RPBE on rescaled r2SCAN geometries predicts that cleavage through a sheet of Zn on Ru sites in the (0001) plane of Ru [P63/mmc] (3.95 Zn per nm² or 1 per 4 primitive cells of the plane, neutral cell, cut between atomic planes 2.13 Å apart) (remark: not checked against measurements; may be of another magnetic state) has a W_sep(with Zn) − W_sep(pure) per Zn atom for rigid cleavage of -1.26 eV, an ideal cleavage strength (rigid separation, estimated at the opening where the r2SCAN stress peaks) of 29.9 GPa and a peak traction change Δσ_max/σ_max,0 relative to the pure crystal (estimated at the r²SCAN peak opening) of -14.3 %.